| Crystal | Symmetry | Method | Remark | Formation energy [eV atom⁻¹] |
|---|---|---|---|---|
| magnesium cadmium copper oxide Mg$_{4}$CdCuO$_{6}$ | P2/m | LDA | - | -2.30 |
| intermetallic RuRhCo$_{2}$ | Cm | GGA-PBEsol | doubtful: it includes the strain energy of another functional's geometry | 0.11 |
| potassium sodium gallium chloride K$_{2}$NaGaCl$_{6}$ | Fm$\bar{3}$m | SevenNet-0 (machine-learned potential) | - | -1.66 |
| intermetallic YHfCoNi | Pmc2$_{1}$ | GGA-PBE | - | -0.31 |
| beryllium mercury zinc telluride BeHg$_{3}$Zn$_{2}$Te$_{6}$ | Cm | PET-MAD-S 1.6+D3(BJ) (machine-learned potential) | - | -0.32 |
| WCoNi2 | F-43m | SevenNet-l3i5 (machine-learned potential) | - | -0.01 |
| ZrTiSrBaO$_{6}$ | Pmmm | GGA-PBE | doubtful: it includes the strain energy of another functional's geometry | -3.17 |
| indium copper oxide InCu$_{3}$O$_{2}$ | Cmme | GGA-PBEsol | - | -0.41 |